Simulation summary

| compound | symmetry | case | theory | remark | Huang–Rhys factor S for relaxation in charge state +1 from the geometry of charge state 0 |
|---|---|---|---|---|---|
| alpha-quartz silicon(IV) oxide | P3₂21, no. 154 | C_{Si} center, total magnetization (μB): 1 for q = +1, 0 for q = 0 | r²SCAN | one vibration describes it poorly; from an extrapolated curve; such values missed their lab check | 50 |